First-principles data

At the r2SCAN level, Cs3Er(PO4)2 in P-3m1 shows an energy of formation of -2.80 eV per atom. At the r²SCAN+U level, InCrMo2O8 in P-3m1 shows an energy of formation of -1.90 eV per atom. According to r²SCAN+U, NaYPuCl6 in P-31c has an energy of formation of -2.38 eV per atom. According to r²SCAN+rVV10, Sr8PdGa2 in C2/m has an energy of formation of -0.26 eV per atom. At the r2SCAN level, Ca2Cu3AuGe4 in P-4m2 shows an energy of formation of -0.38 eV per atom. According to r2SCAN, Cr2CAs in R-3m has an energy of formation of -0.09 eV per atom. According to r2SCAN, NbPd9Sn2 in P4/mmm has an energy of formation of -0.47 eV per atom. According to r²SCAN+rVV10, NaTl2Br3 in Immm has an energy of formation of -1.20 eV per atom. According to r²SCAN+rVV10, La5SnBi2 in Pbam has an energy of formation of -0.92 eV per atom. According to r2SCAN, La6CoNiSn2 in I4/mmm has an energy of formation of -0.48 eV per atom. According to r²SCAN+U, Zn2Fe3VO8 in C2/m has an energy of formation of -1.86 eV per atom. At the r2SCAN level, Na4SnO4 in Cmcm shows an energy of formation of -1.69 eV per atom.